ordered Cd₀.₁₂₅Hg₀.₅Zn₀.₃₇₅Te (#35), neutral zinc-on-mercury antisite (site 1 of 3), supercell size: 32 atoms, reference: pure elements / DFT-PBEsol / defect formation energy -0.46 eV
BaCu₂Rh (#160), neutral barium vacancy, supercell size: 32 atoms, reference: pure elements / DFT-HSE06 (remark: doubtful: it includes the strain energy of another functional's geometry) / defect formation energy 2.75 eV
CCr₃N₅Ti₃ (#156), neutral chromium vacancy (site 1 of 3), supercell size: 48 atoms, reference: pure elements / DFT-r2SCAN (remark: not the ground state) / defect formation energy 3.54 eV
ordered W₀.₅Mo₀.₅S₁.₅Se₀.₅, neutral sulfur-on-tungsten antisite in a sheet, supercell size: 36 atoms, reference: pure elements / DFT-HSE06 / defect formation energy 6.66 eV
Ag₁₂InSn₃ (#123), neutral tin self-interstitial, supercell size: 32 atoms, reference: pure elements / DFT-PBEsol (remark: doubtful) / defect formation energy 2.95 eV
BrCl₂LiMg (#11), neutral magnesium vacancy, supercell size: 30 atoms, reference: pure elements / DFT-HSE06 (remark: doubtful: it includes the strain energy of another functional's geometry) / defect formation energy 7.23 eV
InSb₂Se₃ (#164), neutral antimony vacancy (3-fold site), supercell size: 48 atoms, reference: pure elements / HSE06+D3(BJ) (remark: doubtful: it includes the strain energy of another functional's geometry) / defect formation energy 2.20 eV
InAlSb2 (Pm), neutral Al interstitial, 48-atom cell, from the pure elements / DFT-PBEsol (remark: doubtful) / defect formation energy 1.69 eV
ordered In₀.₆₂₅Ga₀.₃₇₅P₀.₃₇₅As₀.₆₂₅ (#25), neutral arsenic vacancy (site 4 of 4), supercell size: 32 atoms, reference: pure elements / DFT (LDA) (remark: doubtful: it includes the strain energy of another functional's geometry) / defect formation energy 2.78 eV
BaIr (#166), neutral barium vacancy, supercell size: 28 atoms, chemical potential limit: Ba-rich / PET-OMat-S (machine-learned potential) / defect formation energy 2.21 eV
ordered Sc₀.₃₇₅In₀.₃₇₅Ga₀.₂₅N (#8), neutral indium-on-gallium antisite (6-fold site), supercell size: 48 atoms, reference: pure elements / DFT-r2SCAN / defect formation energy 0.32 eV
HfZrCSb (P-3m1), neutral Hf vacancy, 32-atom cell, from the pure elements / r²SCAN+SOC (remark: doubtful: it includes the strain energy of another functional's geometry) / defect formation energy 3.63 eV
HfMoSi₄ (#123), neutral silicon vacancy (14-fold site), supercell size: 24 atoms, reference: pure elements / DFT-r2SCAN (remark: doubtful: a label or description may not fit the structure that was computed) / defect formation energy 2.54 eV
ordered Ge₀.₆₂₅Si₀.₃₇₅ (#115), neutral silicon-on-germanium antisite (site 1 of 3), supercell size: 32 atoms, chemical potential limit: Ge-rich / DFT (LDA) (remark: doubtful: it includes the strain energy of another functional's geometry) / defect formation energy -0.03 eV
Ni3Sn2Sb2 (P1), neutral Ni vacancy (next to 2 Ni, 3 Sb and 3 Sn), 35-atom cell, from the pure elements / DFT-PBEsol / defect formation energy 0.72 eV
CuCrGeS4 (C2/m), neutral Ge vacancy, 28-atom cell, from the pure elements / r²SCAN+rVV10 / defect formation energy 3.71 eV
ordered Hf₀.₅Zr₀.₅S₀.₇₅Se₁.₂₅ (#1), neutral sulfur vacancy (site 2 of 3), supercell size: 48 atoms, reference: pure elements / SevenNet-0+D3(BJ) (machine-learned potential) / defect formation energy 3.09 eV
O₆Rh₂Sr (#162), neutral oxygen self-interstitial, supercell size: 27 atoms, reference: pure elements / DFT-PBEsol (remark: doubtful) / defect formation energy 0.59 eV
HfPt4Se10 (P-3m1), neutral Se interstitial, 45-atom cell, from the pure elements / HSE06+D3(BJ) (remark: doubtful: it includes the strain energy of another functional's geometry) / defect formation energy 0.86 eV
Nb3Mo5CN7 (Pm), neutral Mo vacancy (site 1 of 5), 32-atom cell, from the pure elements / DFT-PBEsol / defect formation energy 3.79 eV
Ag₂K₂Se₄Ti (#21), neutral titanium vacancy, supercell size: 36 atoms, reference: pure elements / DFT-PBEsol (remark: doubtful) / defect formation energy 6.53 eV
CrV₅ (#194), neutral vanadium vacancy (12-fold site), supercell size: 36 atoms, chemical potential limit: V-rich / DFT-HSE06 (remark: doubtful: it includes the strain energy of another functional's geometry) / defect formation energy 3.05 eV
C₃Ge₃Si₄ (#8), neutral germanium vacancy (next to 4 Si), supercell size: 30 atoms, reference: pure elements / DFT-HSE06 (remark: doubtful: it includes the strain energy of another functional's geometry) / defect formation energy 0.42 eV
MgSr₅Zn₂ (#69), neutral zinc-on-magnesium antisite, supercell size: 32 atoms, reference: pure elements / DFT-PBEsol / defect formation energy -0.03 eV